Calculated properties

| Formula | Symmetry | Theory | Remark | Result | experiment |
|---|---|---|---|---|---|
| wolframite-type ZnWO₄ | - | HSE06 | - | calculated least direct gap 4.56 eV; density 7.85 g/cm³ | density 7.8 g/cm³ (experimental density) |
| GeCl₄ | I4̄3m | HSE06 | - | calculated least direct gap 5.82 eV | - |
| PtSe2 | R-3m | HSE06 | - | calculated least direct gap 1.39 eV | - |
| double half-Heusler Ti₂FeNiSb₂ | - | HSE06 | - | calculated least direct gap 1.36 eV | - |
| RbScOF2 | P4/mmm | HSE06 | - | calculated least direct gap 5.44 eV | - |
| YSCl | Pmmn | HSE06 | - | calculated least direct gap 3.91 eV | - |
| Cd(OH)2 | Cm | HSE06 | - | calculated least direct gap 3.55 eV | - |
| Na₂SnSb₂ | I4̄2d | HSE06 | - | calculated least direct gap 1.22 eV | - |
| LiSrGaH₆ | P3̄1c | HSE06 | - | calculated least direct gap 2.57 eV | - |
| KGeSb | P6₃mc | HSE06 | - | calculated least direct gap 0.83 eV | - |
| BaCu2SnSe4 | Ama2 | HSE06 | - | calculated least direct gap 1.57 eV | band gap 1.8 eV |
| InSn₈ | Imma | HSE06 | - | calculated least direct gap 0.76 eV | - |
| spinel Li₂ZnCl₄ | - | HSE06 | - | calculated least direct gap 5.87 eV | - |
| Hg₅Cl₄ | C2/m | r2SCAN | - | calculated least direct gap 2.55 eV | - |
| TiIrBi | F4̄3m | HSE06 | - | calculated least direct gap 1.39 eV | - |
| Er₂Ge₂O₇ | C2/m | HSE06 | 4f levels left out | calculated least direct gap 5.98 eV | - |